Simulation summary

Crystal & Space group & Functional & Remark & Onset of direct absorption at 1 per μm [eV] & Calculated onset above band gap [eV] & Onset of direct absorption at 10 per μm [eV] & Direct absorption at 589 nm [per μm] & Efficiency of an ideal solar cell 0.5 μm thick by direct absorption [%] \\
\hline
Ca$_3$HfO$_9$Si$_2$ & P2$_1$/c & r²SCAN shifted to the HSE06 gap & - & 6.72 & 0.29 & 7.21 & 0.00 & 0.0 \\
aluminum titanium chloride (Al$_2$TiCl$_8$) & C2/c & r²SCAN+U+rVV10 shifted to the HSE06 gap & - & 4.63 & 1.56 & 6.74 & 0.00 & 0.1 \\
C$_{14}$H$_8$Br$_2$O$_2$ & P2$_1$2$_1$2 & r²SCAN+rVV10 shifted to the HSE06 gap & - & 3.65 & 0.12 & 3.99 & 0.00 & 0.7 \\
LiSrCeCl6 & P-31c & r²SCAN+U shifted to the HSE06 gap & - & 6.25 & 1.42 & 7.80 & 0.00 & 0.0 \\
Cs2KLaBr6 & P21/c & r²SCAN+rVV10 shifted to the HSE06 gap & - & 5.91 & 0.08 & 5.96 & 0.00 & 0.0 \\
C$_{14}$H$_{16}$CoN$_6$O$_4$S$_2$ & P$\bar{1}$ & r²SCAN+rVV10 shifted to the HSE06 gap & - & 4.22 & 0.54 & 6.16 & 0.00 & 0.1 \\
scandium zirconium fluoride (Sc$_2$ZrF$_{11}$) & Ibam & r²SCAN shifted to the HSE06 gap & - & 2.94 & 0.18 & 3.15 & 0.00 & 4.8 \\
sodium radium ruthenium oxide (NaRa$_3$RuO$_6$) & R$\bar{3}$c & r²SCAN shifted to the HSE06 gap & - & 2.89 & 0.00 & 2.96 & 0.00 & 4.5 \\
Cs2NaLiSe2 & Ibam & r²SCAN+rVV10 shifted to the HSE06 gap & - & 3.39 & 0.12 & 4.07 & 0.00 & 1.6 \\
thallium chromium tin chloride (TlCrSn$_2$Cl$_8$) & P$\bar{1}$ & r²SCAN+U+rVV10 shifted to the HSE06 gap & - & 3.08 & 0.23 & 4.31 & 0.00 & 3.7 \\
Cs$_2$F$_4$O$_2$Pu & C2/m & r²SCAN shifted to the HSE06 gap & - & 5.74 & 1.77 & 5.84 & 0.00 & 0.0 \\
Fr2PCl5 & I4mm & r²SCAN+rVV10 shifted to the HSE06 gap & - & 4.11 & 0.17 & 4.17 & 0.00 & 0.0 \\
thallium magnesium tin fluoride (Tl$_3$Mg$_2$SnF$_9$) & P$\bar{3}$m1 & r²SCAN shifted to the HSE06 gap & - & 4.31 & 0.08 & 4.49 & 0.00 & 0.0 \\
lithium titanium fluoride (Li$_4$TiF$_7$) & Imm2 & r²SCAN+U shifted to the HSE06 gap & - & 7.85 & 4.52 & 8.13 & 0.00 & 0.1 \\
BInNa$_2$S$_4$ & I$\bar{4}$ & r²SCAN shifted to the HSE06 gap & - & 3.70 & 0.10 & 4.33 & 0.00 & 0.6 \\
C2H8ClN5O & P-1 & r²SCAN+rVV10 shifted to the HSE06 gap & - & 5.85 & 0.10 & 5.86 & 0.00 & 0.0 \\
PbB12H12 & P31c & r²SCAN shifted to the HSE06 gap & - & 5.23 & 0.33 & 5.45 & 0.00 & 0.0 \\
ClFLi & P$\bar{1}$ & r²SCAN+rVV10 shifted to the HSE06 gap & - & 4.79 & 0.08 & 6.45 & 0.00 & 0.0 \\
C$_{22}$H$_{20}$N$_2$O$_8$ & P$\bar{1}$ & r²SCAN+rVV10 shifted to the HSE06 gap & - & 4.45 & 0.33 & 4.54 & 0.00 & 0.0 \\
Mg2MnHfO6 & R3 & r²SCAN+U shifted to the HSE06 gap & - & 3.71 & 0.11 & 3.76 & 0.00 & 0.5 \\
strontium pyroniobate (Sr$_2$Nb$_2$O$_7$) & Cmcm & r²SCAN shifted to the HSE06 gap & - & 4.45 & 0.64 & 4.88 & 0.00 & 0.0 \\
cesium samarium molybdenum oxide (CsSmMo$_2$O$_8$) & P$\bar{3}$m1 & r²SCAN shifted to the HSE06 gap & 4f levels left out & 5.64 & 0.08 & 5.78 & 0.00 & 0.0 \\
rubidium beryllium chloride (Rb$_3$BeCl$_5$) & I4/mcm & r²SCAN+rVV10 shifted to the HSE06 gap & - & 6.78 & 0.16 & 7.87 & 0.00 & 0.0 \\
As$_2$O$_6$PaRb & R$\bar{3}$ & r²SCAN shifted to the HSE06 gap & - & 4.69 & 0.35 & 4.99 & 0.00 & 0.0 \\